With PBE, we obtain for monoclinic HfO$_{2}$ [P2$_{1}$/c] (+1.5% biaxial strain in (001), no Poisson relaxation) (remark: doubtful) a strain energy per atom of 7.842 meV atom⁻¹. Calculations on orthorhombic BaPbTi$_{2}$O$_{6}$ [Imm2] (-1.5% biaxial strain in (001), no Poisson relaxation) with PBE (remark: doubtful) yield a strain energy per atom of 6.109 meV atom⁻¹.